Simulation summary

crystal; space group; case; method; MLIP molecular adsorption energy of H2 (MLIP-relaxed structures) [eV]
tetragonal AcPt2Si2; P4/nmm; (112) surface plane; PET-MAD; -0.18